Computed values

Formula	Space group	Functional	Zero-point volume expansion [% of volume]	Equilibrium volume at room temperature [Å3/atom]	Mass density at room temperature [g/cm^3]	Bulk modulus K0 in the static approximation [GPa]	K(T = 0 K) [GPa]	K(T = 300 K) [GPa]
ordered TiGe0.25Si1.75	I212121	DFT-r2SCAN	0.65	14.36	4.44	143	139	136